First-principles data

Task: estimate the PBEsol result for BeBaS₂ (space group P3m1).
Answer: minimum optical phonon frequency ω_min at the Γ point (imaginary modes negative) 53.75 cm-1

Q: What does HSE06 give for ordered Cu₂Cd₀.₅Zn₀.₅SnS₄ (space group P-42m) (-1% biaxial strain parallel to (001))?
A: The calculated min. direct gap is 1.162 eV.

Q: What does PBEsol give for 24R-SiC?
A: The lattice parameter along the a axis is 3.081 angstrom, the c is 60.44 angstrom, the density is 3.216 g/cm^3, the average nearest-neighbor distance ⟨d_NN⟩ is 1.887 angstrom, the minimum distance from C to its nearest neighbors is 1.886 angstrom and the d_max from C to its first coordination shell is 1.894 angstrom.
When SiC (R3m) is measured, a = 3.073, c = 52.78 Å (21R). When SiC (phase not stated) is measured, the density is 3.21 g/cm³ (platelets).

Q: What does SevenNet-0 (machine-learned potential) give for Ca2RuO4 (space group Cmce) (-1.5% uniaxial strain along [010])?
A: The energy difference ΔE with respect to the unstrained lattice is 0.695 meV per atom and the tension-positive uniaxial stress is -1.157 GPa.

Q: What does PBE give for Al₂GaBN₄ (space group Pm)?
A: The volume is 9.6 A^3/atom.

Q: What does PBE give for CuSnZn2O4 (space group C2/m) (+1.5% biaxial strain in the (001) plane)?
A: The volume is 13.6 A^3/atom.

Task: estimate the MACE-MPA-0 (machine-learned potential) result for Au3Pd5Sn8 (space group Pm).
Answer: volume 21.9 A^3/atom

Task: estimate the rVV10 result for ZrMg₄N₄ (space group P-43m) (+1.5% biaxial strain parallel to (001)).
Answer: hole conductivity effective mass (directional harmonic mean) 1.247 m₀

Task: estimate the PBEsol result for ZrTiO4 (space group Pmma) (+1.5% uniaxial strain along [010], other dimensions held).
Answer: hole conductivity effective mass (directional harmonic mean) 1.742 m₀, energy difference ΔE with respect to the unstrained lattice 2.608 meV per atom and tension-positive uniaxial stress 4.729 GPa

Q: What does MACE-MPA-0 (machine-learned potential) give for Pt₃Ru₅ (space group P-6m2) (+0.8% biaxial strain parallel to (0001))?
A: The volume is 14.7 A^3/atom.

Task: estimate the r2SCAN result for Ir₂Fe₂Zn₂O₉ (space group P-3c1).
Answer: total magnetic moment per atom 0.64 μB/atom

Q: What does r2SCAN give for In₂Sc₅YN₈ (space group R3m)?
A: The hole conductivity effective mass (directional harmonic mean) is 0.441 m₀.

Q: What does WC give for Al₂CdS₄ (space group Fd-3m) (in the ZnAl₂S₄ lattice)?
A: The calculated E_g is 2.51 eV.
As measured, unstrained Al2CdS4 (tetragonal, I-4) has a band gap of 4.2 eV (approximate).

Q: What does SCAN give for Ga5P4As (space group Cm)?
A: The hole conductivity effective mass (directional harmonic mean) is 0.203 m₀.

Q: What does LDA give for CdZnS2 (space group R3m)?
A: The minimum optical phonon frequency ω_min at the Γ point (imaginary modes negative) is 49.41 cm-1.

Q: What does EAM (force field) give for Ni₂PtCo₂ (space group R3m) (+1.2% biaxial strain parallel to (0001))?
A: The volume is 12.0 A^3/atom.